First-principles data

Calculations on TiTa2Ge6 in C222, #21 with GGA-PBEsol yield a formation energy per atom of -0.40 eV atom⁻¹.
Calculations on FeCo3Rh4As8 in Cm, #8 with optPBE-vdW (remark: doubtful: it includes the strain energy of another functional's geometry) yield a formation energy per atom of -0.28 eV atom⁻¹.